Task: estimate the SevenNet-l3i5 (machine-learned potential) result for ZrMoSi2 (Pmm2, No. 25) (remark: doubtful: it relaxed to a cell whose proportions differ from the given one's by over 8%).
Answer: lowest zone-center optical phonon frequency (negative if imaginary) 115.0 cm⁻¹

Q: What does CHGNet 0.3.0+D3(BJ) (machine-learned potential) give for ordered AlTe0.5Se0.25S0.25 (P3m1, No. 156) ((0001) biaxial strain, ε = +1.5%)?
A: The lowest zone-center optical phonon frequency (negative if imaginary) is -25.75 cm⁻¹.

Task: estimate the PET-OMat-S (machine-learned potential) result for ordered Ta0.5Nb0.5HfC2 (Pmmm, No. 47).
Answer: lowest zone-center optical phonon frequency (negative if imaginary) -308.2 cm⁻¹

Q: What does SevenNet-0 (machine-learned potential) give for In3Ag5O4 (C2/m)?
A: The lowest zone-center optical phonon frequency (negative if imaginary) is -88.19 cm⁻¹.

Q: What does PET-OMat-S (machine-learned potential) give for strontium hydride (Fm-3m, No. 225)?
A: The lowest zone-center optical phonon frequency (negative if imaginary) is 608.7 cm⁻¹.

In experiments on AlAsO4 (trigonal, P3121), the refractive index is 1.596 (at 589.6 nm).
Task: estimate the PBEsol result for aluminum arsenate (I-4, No. 82).
Answer: lowest zone-center optical phonon frequency (negative if imaginary) 135.3 cm⁻¹, mean electronic dielectric constant ε_∞ 2.439, isotropically averaged refractive index n(λ → ∞) 1.562 and signed birefringence (n_ε − n_ω) 0.010

Task: estimate the MACE-MPA-0 (machine-learned potential) result for Hf3P2S3 (P-62m, No. 189).
Answer: lowest zone-center optical phonon frequency (negative if imaginary) 74.73 cm⁻¹

Q: What does PET-MAD-S 1.6 (machine-learned potential) give for In2WO6 (P4_2/mnm, No. 136) ((001) biaxial strain, ε = -2%)?
A: The lowest zone-center optical phonon frequency (negative if imaginary) is 70.21 cm⁻¹.